First-principles data

At the HSE12s level, a slab model of the (100) surface of AuTi (approximately 14 Å thick, with Ag on the outermost Au sites) (remark: doubtful) shows a vacuum work function of 4.07 eV.